Simulation summary

Within DD-r2SCANH, ScSbSe3 (P21/m) (-0.8% biaxial strain in the (001) plane) is found to have a calculated Eg (direct) of 1.583 eV.

Within HSE06 hybrid DFT, Al2 Co1 Fe2 Ga2 (Fmmm, No. 69) is found to have an electronic density of states near the Fermi level (within about 0.2 eV) of 0.179 states/eV per atom.

Within r2SCAN meta-GGA, FeIn2SnO6 (R-3) (spins alternating (10-11) planes) (remark: doubtful: the cells may be in different spin or electronic states, so their differences needn't come from the stated change) is found to have an electronic density of states near the Fermi level (within about 0.4 eV) of 0.160 states/eV per atom and an E − EFM (reference started ferromagnetic) of -166.3 meV per Fe atom.

Mn4 N3 (I4/mmm, No. 139) was studied in GGA-PBEsol, where its net spin moment equals 1.23 μB/atom.

Cl6 Mg1 Zn2 (C2/m, No. 12) (ε_biax = -2.25% in the (001) plane) was studied in PBE0, where its calculated Eg (direct) equals 6.826 eV.

Within r2SCAN meta-GGA, As1 Ga2 In3 N4 (I-4m2, No. 119) is found to have a D_calc of 6.463 g/cm³, a ⟨dNN⟩ of 2.117 Å, a lattice parameter a of 3.528 Å, a cell parameter along the c axis of 25.38 Å and an average N-site bond length (4 nearest neighbors) of 2.095 Å.

Cl6 Mn2 Pb1 (P-31m, No. 162) (ε_[0001] = +2%, uniaxial) was studied in r2SCAN meta-GGA (remark: doubtful), where its hole effective mass mh* harmonically averaged over directions equals 1.520 m0.

Hg1 Se1 Sn2 Te2 (I4/mmm, No. 139) was studied in optB88-vdW+U, where its electronic density of states near the Fermi level (within about 0.2 eV) equals 0.299 states/eV per atom.

Within GGA-PBEsol, La1 N2 O1 Ta1 (Fmmm, No. 69) (initial structure: Fmmm) is found to have an average volume per atom of 12.9 Å³ per atom.

TiMnFePt (Pmmm) (-1.2% uniaxial strain along [001]) was studied in r2SCAN meta-GGA (remark: doubtful), where its electronic density of states near the Fermi level (within about 0.2 eV) equals 0.577 states/eV per atom, its mean carrier speed at the Fermi energy equals 3.084 10⁵ m/s, its DOS spin polarization near EF equals -78.28 %, its largest single-site spin moment (m_max) equals 3.602 Bohr magnetons, its E_strain equals 0.521 meV atom⁻¹ and its uniaxial stress (+ tensile, − compressive) equals -0.476 GPa.

Hf3Ti2In3 (Immm) was studied in r2SCAN+SOC (remark: doubtful: it includes the strain energy of another functional's geometry), where its formation energy from the elements equals -0.22 eV atom⁻¹.

Within GGA-PBEsol, Au1 In1 O2 (P6_3/mmc, No. 194) is found to have a formation energy from the elements of -1.04 eV atom⁻¹.